Computed values

Ta$_{2}$Zr [P6$_{3}$/mmc, #194] / r2SCAN / cell length a 5.573 Å / lattice constant c 8.946 Å
AuSrAs [P6$_{3}$/mmc, #194], (11$\bar{2}$0) surface plane, 8.9 Å thick film / TM / ionization potential (IP) 3.73 eV
Ta2Mo3CrC6 [P3m1], neutral C interstitial, 48-atom cell, from the pure elements / HSE06 (remark: doubtful: it includes the strain energy of another functional's geometry) / E$_{f}$ -0.42 eV
Fe5Pt2PdNi2 [Pmmm], (110) surface, 8.5 Å film / HSE12s / E$_{vac}$ − E$_{F}$ 4.58 eV
perovskite GaLuO$_{3}$, (100) surface plane, 11.0 Å thick film / SOGGA / ionization potential (IP) 6.17 eV
Pd$_{4}$Ba$_{2}$SbS$_{7}$ [P1, #1], far configuration / MACE-MPA-0 (machine-learned potential) / energy change ΔE on forming the pair from isolated defects -0.959 eV
InCu$_{4}$Pd$_{7}$ [P$\bar{1}$, #2] / HSE06 / calculated band-gap energy 0.00 eV
SnAgAu$_{4}$ [C2/m, #12], (100) surface plane, 9.6 Å thick film / PBEsol (remark: doubtful) / electronic density of states near the Fermi level (within about 0.2 eV) 0.326 states/eV per atom
ordered TiIn$_{0.8}$Ga$_{0.2}$ [P4/mmm, #123] / PBEsol / elastic tensor component C$_{33}$ 166.4 GPa / elastic tensor component C$_{44}$ 91.14 GPa / ν$_{H}$ 0.263 / longitudinal sound speed in the polycrystalline material 5.245 km/s / isotropic aggregate V$_{S}$ 2.975 km/s / Debye temperature from elastic constants 377.6 K
Na2PbCdCl6 [R3], neutral Cl vacancy (site 1 of 2), 30-atom cell, from the pure elements / PBEsol / E$_{f}$ 3.37 eV
Ru$_{3}$Sc$_{4}$Si [P4/mmm, #123], (110) surface plane, 6.9 Å thick film / SevenNet-l3i5 (machine-learned potential) / surface energy σ 1.32 J/m²
AlIn$_{2}$As$_{2}$Sb [I$\bar{4}$m2, #119], (100) surface plane, 8.6 Å thick film / r2SCAN+SOC / ionization potential (IP) 4.88 eV
SmAuBi2 [P4/nmm] / PET-OMat-S (machine-learned potential) / formation enthalpy -0.54 eV per atom
Pt$_{3}$MnSr$_{2}$Si$_{4}$ [P$\bar{4}$m2, #115], Ga-on-Si substitution (site 3 of 3), 6.25% Ga substitution / HSE06 / electronic density of states near the Fermi level (within about 0.4 eV) 0.360 states/eV per atom / near-E$_{F}$ spin polarization 5.03 % / net spin magnetization integrated over the cell 15.32 Bohr magnetons / largest on-site spin moment 4.160 Bohr magnetons
HCoOCl [P63mc] / r2SCAN / largest on-site spin moment 2.636 Bohr magnetons
Te$_{4}$O$_{9}$ [R$\bar{3}$, #148], Hf-on-Te substitution (6-fold site), 1 of 16 replaced / r2SCAN / net spin magnetization integrated over the cell 2 Bohr magnetons / largest on-site spin moment 0.154 Bohr magnetons